compound	symmetry	method	result	observed
HgTe	P3221	HSE06@PBE	calculated band-gap energy 0.9 eV	HgTe (F-43m): band gap = 0.0 eV (300 K)
Sc$_{2}$TiRu$_{3}$	P-3m1	PBEsol	direction-averaged ω$_{p}$ 6.323 eV; Drude ħω_p (ab-plane component) 6.228 eV; c-axis unscreened plasma energy 6.510 eV; orientationally averaged ρλ figure of merit 7.934 10⁻¹⁶ Ω m²; product of resistivity and electron mean free path in the ab plane 8.158 10⁻¹⁶ Ω m²; product of resistivity and electron mean free path along the c direction 7.522 10⁻¹⁶ Ω m²	-